[LAK on r2SCAN geometries] InAs (F-43m) with Ge on 3.7% of the As sites (6.6×10²⁰ cm⁻³), periodic array of neutral dopants, at the undoped r2SCAN+rVV10 lattice, no spin-orbit coupling (remark: not checked against measurements): shift on doping of the lowest level into which the valence band edge splits = -0.407 eV, spectral weight of the lowest level into which the valence band edge splits = 13 %, shift on doping of the second-lowest level into which the valence band edge splits = 0.160 eV, spectral weight of the second-lowest level into which the valence band edge splits = 86 %
[ωB97M-V//r2SCAN+rVV10] H2O2 adsorbed on the hydrogen-terminated Si0.5Ge0.5(100) surface with a (2×1) dimer reconstruction and a single H on each dimer atom, non-dissociative adsorption, θ = 0.82 nm⁻² (remark: not checked against measurements; one random arrangement of the alloy; at best metastable, as a reacted form is lower in r2SCAN+rVV10): adsorption energy (negative if bound) = -0.31 eV
[PBEsol (partly with r2SCAN force constants) + T-matrix and Boltzmann transport] MgO, N replacing O (NO), charge state q = 0, spin S = 1/2, defect density 1×10²⁰ cm⁻³ (remark: the same calculation in r2SCAN missed its lab check; leaves out scattering by the defect's spin or reorientation; the change in the bonds probably reaches beyond the atoms calculated; sensitive to a small gap between the defect's levels): mean phonon-defect scattering rate (2 THz) = 0.49 ns⁻¹, mean phonon-defect scattering rate (3 THz) = 2.8 ns⁻¹, mean phonon-defect scattering rate (4 THz) = 11 ns⁻¹, mean phonon-defect scattering rate (6 THz) = 51 ns⁻¹, mean phonon-defect scattering rate (8 THz) = 63 ns⁻¹, mean phonon-defect scattering rate (12 THz) = 79 ns⁻¹
[HSE06] F occupying the oxygen site in amorphous 1:1:2 In-Ga-Zn oxide, EF at CBM, vs. ½F2 and ½O2, original O-site coordination: 1 Zn (1.97 Å) + 3 In (2.12, 2.17, 2.30 Å) (remark: a learned potential made the glass; not checked against measurements; one site in one model): formation energy (charge +1) = -0.50 eV
[r2SCAN] a Si dangling bond (backed by two Si and one O) with B in place of the Si near the interface of Al2O3 on Si(001), 0.6 Å into the Si from interface 2, the lower (001) face of Si against Al2O3 (remark: one site in one model; shallow levels aren't counted): stable charge across the gap of Si = 0.00 e
[r2SCAN] low-density a-InGaZnO4 (ρ = 5.53 g/cm³), O atom (bonded to 2 In and 1 Ga at 1.83 to 2.13 Å), quenched structure 4, no defects (remark: such values missed their lab check; a learned potential made the glass): quadrupole coupling C_Q of ¹⁷O = 5.87 MHz, field-gradient asymmetry η = 0.51
[r2SCAN+rVV10] (100)-oriented TiO2/SnO2 superlattice in the rutile structure, 3/3 cation-layer stacking, stress-free, P2 symmetry, ideal rutile axes (remark: this method missed its lab check; the cell is polar, so this may be a frozen ferroelectric's response; undoped rutile TiO2 comes out much too soft): soft-mode frequency along a = 249 cm-1, soft-mode frequency along b = 212 cm-1, soft-mode frequency along c = 91 cm-1, soft-mode share of the ionic permittivity along a = 0.60, soft-mode share of the ionic permittivity along b = 0.84, soft-mode share of the ionic permittivity along c = 0.16
[B2GP-PLYP-D3(BJ)//ωB97X-D3(BJ)] loss of I⁻ from SnClI2 on gas-phase electron attachment to leave neutral SnClI (remark: not checked against measurements): thermochemical threshold energy at 0 K = -2.00 eV
[HSE06] polar orthorhombic HfO2 (No. 29), Ru at an interstitial site (Ru_i) (remark: a lower state may be missing; less sure for a partly filled d or f shell; an unsure finite-size correction; the carriers may be the host's own; a charge may not be stable; the host's gap may be too narrow; this method missed its lab check): transition level above valence band (+5/+4) = 0.41 eV, transition level below conduction band (+5/+4) = 5.66 eV
[ωB97M-V//ωB97X-D3(BJ)] gaseous PdOCl, name: chlorooxopalladium (remark: not checked against measurements): vertical electron affinity = 3.22 eV, adiabatic electron affinity = 3.30 eV, anion vertical detachment energy = 3.36 eV
[HSE06] wurtzite BeO (No. 186), Li replacing Be (LiBe), lowest-energy configuration for each charge state (remark: not checked against measurements): change in formation energy at a hydrostatic volume change of -1.5% (charge -1, Fermi level at the valence band top) = 110 meV, change in formation energy at a hydrostatic volume change of +1.5% (charge -1, Fermi level at the valence band top) = -110 meV, change in formation energy at -2% biaxial strain in the (001) plane (charge -1, Fermi level at the valence band top) = 237 meV, change in formation energy at +2% biaxial strain in the (001) plane (charge -1, Fermi level at the valence band top) = -365 meV, change in formation energy at -1% strain under uniaxial stress along [100] in the most favourable orientation (charge -1, Fermi level at the valence band top) = 51 meV, change in formation energy at +1% strain under uniaxial stress along [100] in the most favourable orientation (charge -1, Fermi level at the valence band top) = -70 meV
[rev-vdW-DF2] the reaction Ru(chd)(CO)3* → Ru(cyclo[CH2CHCHCHCHCH])(CO)3* + H* on Ru(0001) precovered with 10.1 H per nm², 1.59 nm² cell, chd: 1,3-cyclohexadiene (remark: this method missed its lab check on clean surfaces' barriers; the search may have missed a lower arrangement of the layer): activation barrier from the adsorbed reactant = 0.88 eV, energy of the transition state relative to the gas-phase reactant = -2.25 eV, energy of the transition state less that on the clean surface, both relative to the gas = 0.94 eV
[DD-r2SCAN] Si, C at an interstitial site next to a B substitutional (C_i–B_Si), lowest-energy configuration for each charge state: transition level above valence band (0/-1) = 1.08 eV, pressure coefficient of the transition level's height above the valence band (0/-1) = -12 meV/GPa, pressure coefficient of the transition level's depth below the conduction band (0/-1) = -5 meV/GPa
[HSE06] ordered In0.125Al0.875N (No. 8), As replacing Al (AsAl), alloy with ordered site occupancy, 2a crystallographic site with 4 adjacent nitrogen atoms, 1.91 Å away on average: distance from the As atom to its nearest neighbour, N (charge +2) = 1.81 Å, displacement of the As atom from the lattice site (charge +2) = 0.00 Å, distance from the As atom to its nearest neighbour, N (charge 0) = 1.92 Å, displacement of the As atom from the lattice site (charge 0) = 0.10 Å, distance from the As atom to its nearest neighbour, N (charge -1) = 1.97 Å, displacement of the As atom from the lattice site (charge -1) = 0.41 Å
[r2SCAN+rVV10] rutile TiO2, (100) film at +0.5% biaxial strain, space group Pnnm, the ideal rutile cell's axes (remark: not checked against measurements): lattice constant a = 4.555 Å, lattice constant b = 4.607 Å, lattice constant c = 2.965 Å, volume per formula unit = 31.11 Å³
[r2SCAN-D4//ωB97X-D3(BJ)] the gas-phase ion-pair formation e⁻ + AlCpCl → AlCp⁺ + Cl⁻ + e⁻ (remark: not checked against measurements): thermochemical threshold energy at 0 K = 6.84 eV
[r2SCAN+rVV10] single Nb atom on suspended single-layer 1T-HfSe2 with one V_Se in the top face (remark: this method missed its lab check; may not be converged): energy relative to the free atom (at the transition state for passing through) = -2.35 eV, energy relative to bulk Nb (at the transition state for passing through) = 4.42 eV
[PBEsol on r2SCAN+rVV10 geometries] slab model of the orthorhombic Pca21 Hf0.5Zr0.5O2 (011) surface (free-standing, 8 cation layers), Ps along c, interleaved Hf and Zr atomic layers, double-sided H2O adsorption, 5 per side per 37 Å² cell (remark: not checked against measurements): energy of the crystal that it was cut from relative to the bulk monoclinic (P21/c) phase = 55.2 meV per cation
[HSE06-D3(BJ)//r2SCAN+rVV10] bulk LaF3 (P-3c1), etch reaction LaF3(s) + 2 HCl(g) → LaFCl2(g) + 2 HF(g) (remark: only r2SCAN+rVV10 has a lab check's verdict): overall reaction energy per atom removed = 4.33 eV
[CCSD(T)//PBE0-D3(BJ)] the gas-phase reaction Y(MeCp)3 + H2O → Y(MeCp)2(OH) + MeCpH (remark: not checked against measurements): reaction enthalpy at 298 K = 18.8 kJ/mol
[optB88-vdW//r2SCAN+rVV10] hydroxylated monoclinic ZrO2(-111), with 4.5 bridging OH per nm², reaction O-H* + HfCp2Me2 → O-Hf(C5H5)Me2* + CpH (HfCp2Me2 = bis(cyclopentadienyl)dimethylhafnium), 1.33 nm² cell (remark: not checked against measurements): reaction energy (from the separated reactants to the adsorbed products) = -1.31 eV, reaction energy (from the separated reactants to the separated products) = -0.61 eV, reaction energy (from the separated reactants to the separated products, with the surface annealed) = -0.78 eV, desorption energy of the gaseous product = 0.70 eV
[ωB97M-V/C-PCM//B3LYP-D4 with no outer waters] reaction [Ni(H2O)6]²⁺ + NH3 ⇌ [Ni(NH3)(H2O)5]²⁺ + H2O in aqueous solution (remark: the same calculation in ωB97M-V/SMD missed its lab check): log10 of the binding constant at 25 °C = 7.4
[LAK on r2SCAN geometries] amorphous In-Ga-Zn oxide (In:Ga:Zn = 3:1:1), O atom (bonded to 3 In and 1 Ga; to 2 In and 1 Ga without the defect; 2.88 Å from the defect) at interstitial H (charge -1; as a hydroxyl; nearest metals In at 2.7 Å, In at 2.7 Å, In at 2.9 Å, In at 3.0 Å and Ga at 3.0 Å) (remark: such values missed their lab check; a learned potential made the glass; metals trap two of the electrons, and in HSE06 such forms are almost never as stable as charge +1): quadrupole coupling C_Q of ¹⁷O = 2.33 MHz
[r2SCAN + transition-state theory with a kT/h prefactor] nitrogen vacancy (V_N) in the vicinity of the Si3N4/Si(001) interface, 0.1 Å into the Si from interface 1, total charge +1, reaction: among the atoms of the N vacancy + H2, a step that breaks H-H and forms Si-H and Si-H (remark: one path at one site in one model; a more direct path may be much lower; not checked against measurements): log10 of the zero-point-corrected forward rate per second (at 125 °C) = 8.3, log10 of the zero-point-corrected forward rate per second (at 400 °C) = 10.4, log10 of the zero-point-corrected reverse rate per second (at 125 °C) = -14.9, log10 of the zero-point-corrected reverse rate per second (at 400 °C) = -3.3
[ωB97X-D3(BJ)] gaseous In(OAc)⁻, doublet, anion of: (acetato)indium: shortest In-O distance (center to ligand) = 2.516 Å, longest In-O distance (center to ligand) = 2.529 Å, O-In-O angle = 52 degrees
[LAK on r2SCAN geometries] amorphous 2:1:2 indium-gallium-zinc oxide, O atom (bonded to 2 Ga and 1 Zn at 1.88 to 1.99 Å), quenched structure 1, no defects (remark: such values missed their lab check; a learned potential made the glass): quadrupole coupling C_Q of ¹⁷O = 4.20 MHz
[rev-vdW-DF2] the reaction Mo(C6H6)2* → Mo(cyclo[CCHCHCHCHCH])(C6H6)* + H* on Mo(110) precovered with 9.1 NH per nm², 1.75 nm² cell (remark: this method missed its lab check on clean surfaces' barriers; the barrier may be too high, as the path starts above the reactants' lowest state; the layer rearranges into a higher form than its reference, and a lower one may exist; any barrier to entering the layer is left out): energy of the transition state relative to the gas-phase reactant = -0.44 eV
[PBEsol] cerium-doped HfO2 in the polar Pca2_1 phase, Ce on 3.12% of cation sites, stress-free, single Hf31CeO64 special quasirandom structure, collective polarization reversal through the nonpolar tetragonal intermediate (remark: the same calculation in r2SCAN+rVV10 missed its lab check; real films switch at far lower fields): intrinsic coercive field from the path's steepest slope (forward) = 16.8 MV/cm, intrinsic coercive field from the path's steepest slope (backward) = 17.1 MV/cm
[r2SCAN molecular dynamics] initially bare TiN(100), then modified (N replaced by 3 F: 1.4 per nm²), recoil ejection of F from the surface, momentum imparted along the outward normal to the topmost atom, F, held to the surface by 1 F-Ti bond, 0.71 nm² surface cell at 0 K (remark: not checked against measurements; the fragment may still share charge with the slab where its flight was stopped; from the kinematics of one elastic head-on hit from behind, so not a sputtering threshold): minimum He ion energy to give the threshold recoil = 10.8 eV, minimum Ne ion energy to give the threshold recoil = 6.24 eV, minimum Ar ion energy to give the threshold recoil = 7.14 eV, minimum Kr ion energy to give the threshold recoil = 10.3 eV, minimum Xe ion energy to give the threshold recoil = 14.1 eV, minimum electron energy to give the threshold recoil = 51.4 keV
[HSE06] SiO2/Si(110) structure after nitridation, Si atom (bonded to 1 O at 1.64 Å and 3 Si at 2.33 to 2.36 Å; 1.1 Å into the Si from the interface) in a stack (remark: one small model of the interface): intrinsic-atomic-orbital (IAO) charge of Si (ground state) = 0.53 e
[scalar-relativistic Hartree-Fock] an isolated pair of neutral Ne and Cu atoms, lowest electronic state found, classical scattering by the repulsive part of the potential, by centre-of-mass energy (remark: not checked against measurements): momentum-transfer cross section (at 100 eV) = 2.59 Å², momentum-transfer cross section (at 300 eV) = 1.48 Å², momentum-transfer cross section (at 1000 eV) = 0.696 Å², momentum-transfer cross section (at 3000 eV) = 0.322 Å²
[PBEsol] IrAl (CsCl prototype), Σ3 (111)[1-10] symmetric tilt grain boundary, Mn on Ir site, 1 solute atom per 0.62 nm² (remark: not checked against measurements): segregation energy from a substitutional site in bulk IrAl (negative if bound) (most stable site) = 0.80 eV